Simulation summary

AlY2Zn (Fm-3m, cubic), (110) face, 5.0 Å thin film; DFT (PBEsol); WF 3.41 eV
Zr2TaS6, neutral S vacancy (next to 2 Ta and 1 Zr) in a sheet, 27-atom cell; mBEEF; WF 5.48 eV
Al2Au3 (Pnma, orthorhombic), (100) face, 6.0 Å thin film; DFT (PBEsol); WF 4.51 eV
CrAl4, (101) film, about 12 Å thick ({215} on the underlying tetragonal axes), with Au for the outermost Al; vdW-DF-cx; WF 4.68 eV
In2PdSn4Sr2 (I4/mmm, tetragonal), (101) face, 11.4 Å thin film; r2SCAN meta-GGA; WF 3.78 eV
Ge2LaPt (Cmcm, orthorhombic), (001) face, 6.6 Å thin film; SG4; WF 3.73 eV
AlSi2Y (P-3m1, trigonal), (10-11) face, 6.7 Å thin film; DFT (PBEsol); WF 4.27 eV
AlCo2Ge2, thin (0001)-oriented layer, ~9 Å thick, indexed on the ordered crystal's axes, outermost Ge replaced by Sn; DFT (PBEsol); WF 4.17 eV
AsMo (P-6m2, hexagonal), (11-20) face, 10.0 Å thin film; r2SCAN meta-GGA; WF 4.66 eV
Al2CuNi3 (Cmmm, orthorhombic), (100) face, 6.9 Å thin film; r2SCAN meta-GGA; WF 4.51 eV
In3Te (Pnma, orthorhombic), (110) face, 8.8 Å thin film; DFT (PBEsol); WF 3.88 eV
AgGaSc (Immm, orthorhombic), (100) face, 8.9 Å thin film; r2SCAN meta-GGA; WF 4.33 eV